Calculated properties

| formula | system | theory | remark | result |
|---|---|---|---|---|
| bare Si(001) slab with the (2×1) reconstruction | band of the scissor of GeH2 bonded to Ge (mixed with the scissor of GeH2 bonded to Ge and Si; one mode per cell) at the reacting site after the step Ge2H6(g) → Ge2H5* + H* (at neighbouring atoms of two dimers in one row (bare Si and bare Si)), 2.4 nm² surface cell | DFT-PBEsol | not checked against measurements; the product may have lower forms; rough, from few k-points | in-plane infrared intensity I_x + I_y per cell 120 km/mol |
| single In dopant replacing a host atom 5.2 Å under the Rh(110) surface | - | rev-vdW-DF2 | this method missed its lab check on pure metals | substitution energy E_sub with InH3 gas minus 3/2 H2 as the In reservoir and solid Rh as the Rh reservoir -2.27 eV |
| AlN(10-10) (clean surface) | C atom (bonded to 3 H and In, and to Al of the surface; one of 2 alike) of intact adsorbed InMe3, at a coverage of 1.08/nm² | r2SCAN ΔSCF on r2SCAN+rVV10 geometries | not checked against measurements; partly dissociated, with a bond stretched by over 18%; at best metastable, as a reacted form is lower | C 1s core-level shift relative to C bonded to 3 H and In in gas-phase InMe3 -0.72 eV; initial-state part of the C 1s shift (relative to C bonded to 3 H and In in gaseous InMe3) 0.50 eV; final-state (screening) part of the C 1s shift (relative to C bonded to 3 H and In in gaseous InMe3) -1.22 eV |
| MgO in the rock-salt structure | film orientation: (001), biaxial strain: +1%, SG: I4/mmm | r2SCAN+rVV10 | not checked against measurements | avg. bond distance for Mg 2.103 Å; minimum Mg bond distance d_min 2.082 Å; ECN of Mg 6; max. Mg displacement from ideal site 0.00 Å; max. O displacement from ideal site 0.00 Å |